DFT results

At the r²SCAN level, cubic PtRb2H6 (space group Fm-3m) shows a per-axis rms displacement of Rb atoms from equilibrium at 0 K of 0.055 Å, a per-axis rms displacement of Pt atoms from equilibrium at 0 K of 0.041 Å and a per-axis rms displacement of H atoms from equilibrium at 0 K of 0.148 Å. According to r²SCAN, rhombohedral Cr3InMn2Se8 (space group R-3m) (temp. 300 K) has a median MFP of heat-carrying phonons of 120 nm, a κ-weighted median phonon speed of 2.2 km s⁻¹ and a median relaxation time of heat-carrying phonons of 44 ps. At the r²SCAN level, CaMg(TeO3)2 (space group C2/c) shows a centre of the most intense infrared absorption band of 601 cm^-1, an intensity of the strongest infrared line of 1223 km/mol, a sum of IR intensities of 5585 km/mol and a wavenumber of the highest-lying longitudinal polar phonon of 863 cm^-1. According to r2SCAN+U, rhombohedral VAl2GaO6 (space group R3) has a spontaneous polarization Ps of 124 μC/cm2 and an upper-bound estimate of the polarization reversal barrier Eb of 262 meV/atom. At the r²SCAN level, rhombohedral MoNa3O3F3 (space group R3) shows a ΔHf of -2.64 eV/atom. According to HSE06 with spin–orbit coupling, conduction electrons in cubic Ta2ZnN4 (space group Fd-3m) has a thermopower S with 1e+18 carriers/cm³ at 600 K of -472 μV K⁻¹, a thermopower S with 1e+19 carriers/cm³ at 600 K of -278 μV K⁻¹ and a thermopower S with 1e+20 carriers/cm³ at 600 K of -113 μV K⁻¹. According to r²SCAN, ZrVGe (space group I4/mmm) has a rate of change of the top mode's frequency with pressure of 3.7 cm-1/GPa, a −∂ln ν/∂ln V for the topmost phonon mode of 1.69, a lowest mode Grüneisen parameter γi, excluding modes below 50 cm-1 of 1.0 and a K0 of 132 GPa. At the r²SCAN level, La3ONSe2 (space group C2/m) (at 600 K) shows an a-axis κph within one 100 nm crystallite of 1.0 W/mK, an intragrain lattice thermal conductivity along b for a grain size of 100 nm of 1.6 W/mK and an intragrain lattice thermal conductivity along c for a grain size of 100 nm of 0.75 W/mK. At the r2SCAN with spin–orbit coupling level, electrons in α-BaZr(PO4)2 (space group C2/m) shows a thermopower S with 1e+18 carriers/cm³ at 900 K of -773 μV K⁻¹, a thermopower S with 1e+19 carriers/cm³ at 900 K of -574 μV K⁻¹, a thermopower S with 1e+20 carriers/cm³ at 900 K of -376 μV K⁻¹ and a thermopower S with 1e+21 carriers/cm³ at 900 K of -173 μV K⁻¹. At the r²SCAN level, tetragonal Lu2Sr3O6 (space group I4/mmm) shows a Tr(ε∞)/3 of 3.68. According to r2SCAN+rVV10 and r2SCAN, AgBiP2Se6 (space group R-3) has a wavenumber of the most intense Raman band of 143 cm^-1, a percent area of the most intense Raman band of 22, a Raman efficiency dS/dΩ of the most intense line of 6400 ×10⁻⁹ per cm per sr, a total Raman scattering efficiency S of 29000 ×10⁻⁹ per cm per sr and a Tr(ε∞)/3 of 9.01. At the r2SCAN+rVV10 level, Nb2PdSe2S4 (space group C2/m) (at 300 K) shows an ω at 50% κph accumulation of 52 cm^-1 and an ω at 90% κph accumulation of 145 cm^-1. At the r²SCAN level, monoclinic GaP3O9 (space group Cc) (remark: signs depend on the cell's orientation) shows a piezoelectric stress coefficient e31 of 0.02 C m⁻², a piezoelectric stress coefficient e32 of -0.06 C m⁻², a piezoelectric stress coefficient e33 of 0.10 C m⁻² and a piezoelectric stress coefficient e35 of 0.08 C m⁻². At the HSE06 with spin–orbit coupling level, conduction electrons in monazite-type BiPO4 (space group P21/c) shows a thermopower S with 1e+18 carriers/cm³ at 300 K of -586 μV K⁻¹, a thermopower S with 1e+19 carriers/cm³ at 300 K of -389 μV K⁻¹, a thermopower S with 1e+20 carriers/cm³ at 300 K of -201 μV K⁻¹ and a thermopower S with 1e+21 carriers/cm³ at 300 K of -68 μV K⁻¹. At the r²SCAN level, monoclinic RhBa2OF6 (space group Cc) shows a total magnetic moment per atom of 0.00 μB per atom. At the r2SCAN with spin–orbit coupling level, conduction electrons in alpha-ZnK2Br4 shows a thermopower S with 1e+18 carriers/cm³ at 300 K of -376 μV K⁻¹, a thermopower S with 1e+19 carriers/cm³ at 300 K of -188 μV K⁻¹ and a thermopower S with 1e+20 carriers/cm³ at 300 K of -57 μV K⁻¹.